According to MACE-MPA-0 (machine-learned potential), Ti2CrPt in Ama2 (remark: not the ground state) has a G_VRH of 68.42 GPa, a Hill Young's modulus E_H of 179.9 GPa, a polycrystalline Poisson's ratio ν (Hill average) of 0.315, a polycrystalline longitudinal sound velocity of 5.183 km s⁻¹, an aggregate shear-wave velocity V_S of 2.695 km s⁻¹ and a Debye temperature Θ_D from the average sound velocity of 363.2 K. According to EAM (force field), TaFeNi2 in P4/mmm has a G_VRH of 82.48 GPa, a Hill Young's modulus E_H of 219.1 GPa, an energy per atom referenced to the Amm2 structure of 5.40 meV per atom, a polycrystalline Poisson's ratio ν (Hill average) of 0.328, a polycrystalline longitudinal sound velocity of 5.138 km s⁻¹ and an aggregate shear-wave velocity V_S of 2.598 km s⁻¹. According to PET-OMat-S (machine-learned potential), Ag8Al2P in C2/m has a G_VRH of 22.84 GPa, a Hill Young's modulus E_H of 62.62 GPa, a polycrystalline Poisson's ratio ν (Hill average) of 0.370, a polycrystalline longitudinal sound velocity of 3.749 km s⁻¹, an aggregate shear-wave velocity V_S of 1.700 km s⁻¹ and a Debye temperature Θ_D from the average sound velocity of 217.3 K. According to PET-OMat-S (machine-learned potential), Rh3Ni3Ag2Al8 in P4/mmm (on the lattice of Rh3Ni3Cu2Al8) has a G_VRH of 68.66 GPa, a Hill Young's modulus E_H of 184.6 GPa, a C11 of 322.5 GPa, a C12 of 90.37 GPa, a C13 of 179.2 GPa and a C33 of 235.1 GPa. At the PET-MAD-S 1.6+D3(BJ) (machine-learned potential) level, CsMg2Cd2As3 in P4mm shows a G_VRH of 20.88 GPa, a Hill Young's modulus E_H of 51.29 GPa, an energy per atom referenced to the P-4m2 structure of 13.22 meV per atom, a polycrystalline Poisson's ratio ν (Hill average) of 0.228, a polycrystalline longitudinal sound velocity of 3.477 km s⁻¹ and an aggregate shear-wave velocity V_S of 2.063 km s⁻¹. According to CHGNet 0.3.0 (machine-learned potential), RbCrS2O8 in P-3 has a G_VRH of 18.11 GPa, a Hill Young's modulus E_H of 43.05 GPa, a C11 of 53.08 GPa, a C12 of 7.45 GPa, a C13 of 14.54 GPa and a C33 of 31.32 GPa. At the SevenNet-l3i5 (machine-learned potential) level, SrCdS2O8 in R-3 (on the lattice of SrMgS2O8) shows a G_VRH of 29.70 GPa, a Hill Young's modulus E_H of 79.05 GPa, a C11 of 132.4 GPa, a C12 of 69.29 GPa, a C13 of 58.96 GPa and a C33 of 85.96 GPa. According to rigid-ion Morse (force field), Ca2Ti2SnO8 in C2/m has a G_VRH of 49.37 GPa, a Hill Young's modulus E_H of 130.9 GPa, a polycrystalline Poisson's ratio ν (Hill average) of 0.325, a polycrystalline longitudinal sound velocity of 6.811 km s⁻¹, an aggregate shear-wave velocity V_S of 3.465 km s⁻¹ and a Debye temperature Θ_D from the average sound velocity of 490.1 K.